With r2SCAN+rVV10, we obtain for thiophene adsorbed on bare Cu(111) (coverage 1.14 per nm², intact) a shortest bond from adsorbate S to surface Cu of 2.42 Å and a largest change in S-C bond length on adsorption of 0.022 Å.